DFT results

According to BEEF-vdW, BaY3Ru (Pmma, No. 51) has an average DOS within approximately ±0.2 eV of the Fermi level of 0.936 states/eV per atom. According to GGA-PBEsol, the (100) surface of U2Ir2In (P4/mbm) (7.6 Å film) has an average DOS within approximately ±0.2 eV of the Fermi level of 2.322 states/eV per atom, a spin polarisation of the electronic states near the Fermi level of 54.70 % and a maximum atom-resolved spin moment of 1.885 μB. At the GGA-PBEsol level, the (1 0 0) face of Ba2RhPdGa (P4/nmm, No. 129) (8.9 Å slab) shows an average DOS within approximately ±0.2 eV of the Fermi level of 0.579 states/eV per atom. At the LDA level, the (1 0 1) face of LaNi4Si2 (I4/mcm, No. 140) (7.7 Å slab) shows an average DOS within approximately ±0.2 eV of the Fermi level of 0.735 states/eV per atom. At the HISS level, SrPdAuSi2 (I-4m2, No. 119) shows an average DOS within approximately ±0.2 eV of the Fermi level of 0.340 states/eV per atom. At the GGA-PBEsol level, the (1 1 0) face of Y5Au4Al (P4/mmm, No. 123) (10.1 Å slab) (remark: doubtful) shows an average DOS within approximately ±0.2 eV of the Fermi level of 0.807 states/eV per atom. At the HSE level, the (11-20) face of Ag3Cu2Al3 (R3m, No. 160) (7.1 Å slab) (remark: doubtful) shows an average DOS within approximately ±0.2 eV of the Fermi level of 0.250 states/eV per atom. At the HSE level, a (001) film of La3RhSe2 (about 9 Å thick (on the ordered crystal's own axes), with Te for the outermost Se) shows an average DOS within approximately ±0.2 eV of the Fermi level of 0.764 states/eV per atom.